Simulation summary

LDA+SOC run on MoGeO2 (space group C2/m), -3% biaxial strain in the (010) plane finished: DOS near EF (about ±0.2 eV) = 0.345 states/eV per atom, average band velocity magnitude at EF = 6.066 10⁵ m/s
r2SCAN-L run on RuN2 (space group Pnnm), +4.5% uniaxial strain along [001] (remark: doubtful: the average over energy may be far from the value at the Fermi level itself, and can even change the other way) finished: DOS near EF (about ±0.2 eV) = 0.465 states/eV per atom
r2SCAN+rVV10 run on orthorhombic B2Co2MnNi (space group No. 42), +0.75% shear strain between [001] and [100] finished: DOS near EF (about ±0.2 eV) = 0.297 states/eV per atom, spin polarization ratio near the Fermi energy = -27.02 %, largest atomic spin magnetic moment = 3.156 Bohr magnetons, strain energy per atom = 0.221 meV atom⁻¹, σ_shear = 1.058 GPa
WC run on tetragonal Ca3SrZn2 (space group No. 123) finished: DOS near EF (about ±0.2 eV) = 0.833 states/eV per atom
HISS+SOC run on orthorhombic In2Te (space group No. 63), +2% biaxial strain in the (100) plane, other dimensions held finished: DOS near EF (about ±0.2 eV) = 0.272 states/eV per atom, strain energy per atom = 4.130 meV atom⁻¹, mean in-plane normal stress in the tension-positive convention = 1.049 GPa
rSCAN run on tetragonal Hf3InZn2 (space group No. 123), +0.5% uniaxial strain along [001] finished: DOS near EF (about ±0.2 eV) = 0.720 states/eV per atom
HSE12s run on tetragonal Pd5Ti3 (space group No. 123), +1.6% biaxial strain in the (110) plane (remark: doubtful: the k-mesh, or the interpolation on it, may be too coarse) finished: DOS near EF (about ±0.2 eV) = 0.442 states/eV per atom
LDA run on monoclinic Ag6In (space group No. 12) finished: DOS near EF (about ±0.2 eV) = 0.279 states/eV per atom
r2SCAN run on PdNiGe (space group P4/nmm), +0.75% biaxial strain in the (110) plane finished: DOS near EF (about ±0.2 eV) = 0.167 states/eV per atom, strain energy per atom = 1.492 meV atom⁻¹, mean in-plane normal stress in the tension-positive convention = 2.303 GPa
PBEsol run on tetragonal Ba3Y (space group No. 123) finished: DOS near EF (about ±0.2 eV) = 1.403 states/eV per atom, free-carrier plasma energy averaged over all directions = 2.533 eV, intraband plasma energy for polarisation parallel to the basal plane = 2.535 eV, c-axis Drude plasma frequency = 2.530 eV, directionally averaged resistivity–mean free path product = 23.42 10⁻¹⁶ Ω m², ab-plane ρ × λ = 24.91 10⁻¹⁶ Ω m²
PBEsol run on cubic AgPdTi2 (space group No. 225), on the lattice of Sc2PdAg finished: DOS near EF (about ±0.2 eV) = 1.556 states/eV per atom, average band velocity magnitude at EF = 2.099 10⁵ m/s, spin polarization ratio near the Fermi energy = 31.83 %, largest atomic spin magnetic moment = 0.678 Bohr magnetons
LDA run on rhombohedral As2SiZn (space group No. 160) finished: DOS near EF (about ±0.2 eV) = 0.135 states/eV per atom